Simulation summary

Formula	Space group	Case	Method	Remark	Result
VCo2NiSi2	P21/m, no. 11	-	PBE	-	volume 11.6 Å³ per atom
FeNiP	Pm, no. 6	+2% biaxial strain in the (010) plane	PBEsol	-	density of states within about 0.2 eV of the Fermi level 0.492 states/eV per atom; spin polarisation near the Fermi level -58.93 %; largest spin moment on one atom 2.144 μB
C54 TiSi2	-	-2.4% biaxial strain in the (010) plane	PBEsol	doubtful: it includes the strain energy of another functional's geometry	energy relative to the unstrained cell 8.387 meV/atom
In5P3As2	I-4m2, no. 119	-	SevenNet-0 (machine-learned potential)	without LO-TO splitting	highest zone-center phonon frequency 301 cm⁻¹